First-principles data

Formula	Symmetry	Functional	Remark	Formation energy [eV per atom]	measured
ordered Sc0.25Al0.75N	P-43m, cubic	PBE	-	-1.37	-
AuInO2	P6_3/mmc, hexagonal	PBEsol+D3(BJ)	doubtful: it includes the strain energy of another functional's geometry	-0.98	-
ScB2N3	Amm2	rVV10	-	-0.88	-
Ca3In	Fm-3m, cubic	LDA	-	-0.28	-
NiAs-type PtSn	-	LDA	-	-0.50	formation enthalpy = -117 kJ/mol, or -0.607 eV/atom (NiAs type, 298 K)
HfSO5	Pnma, orthorhombic	r²SCAN	-	-2.43	-
ZrWC2	P-6m2	LDA	-	-0.50	-
CrVO3	R32, rhombohedral	PBE	-	-2.12	-
MgSnZn2O4	P-42m, tetragonal	SevenNet-0 (machine-learned potential)	-	-1.55	-
InMn3Al2O9	Cmc21	PBE+U	-	-2.32	-
TaS	P63/mmc	LDA	-	-1.01	-
ordered In0.5Ga0.5S	P3m1, trigonal	PET-OMAD-S+D3(BJ) (machine-learned potential)	-	-0.63	-
ordered CdS0.375Se0.375Te0.25	P4mm, tetragonal	SevenNet-0 (machine-learned potential)	doubtful: it includes the strain energy of another functional's geometry	-0.42	-
BaMnSb2	I4/mmm, tetragonal	r²SCAN	doubtful: it includes the strain energy of another functional's geometry	-0.78	-
tantalum dioxide (TaO2)	P6_3/mmc, hexagonal	vdW-DF-cx	doubtful: it includes the strain energy of another functional's geometry	-2.44	-
InCuS	Cmme, orthorhombic	PBE	-	-0.08	-